We ran PET-OMAD-S (machine-learned potential) on hexagonal Ag1 Si1 Y1 (space group P6$_3$mc) and found that its bulk modulus is 91 GPa.
When tetragonal Eu1 Rh1 Si1 (space group P4/nmm) is calculated with DFT (PBEsol), the bulk modulus is 75 GPa.